Computed values

ordered W$_{0.5}$Mo$_{1.5}$N$_3$ (space group Cmcm) by r²SCAN -> calculated E$_g$ 0.00 eV
cubic Ca2Sn (space group Fm-3m) by HSE -> calculated E$_g$ 1.05 eV; vs measured: Ca2Sn (Pnma): band gap = 0.9 eV (298 K)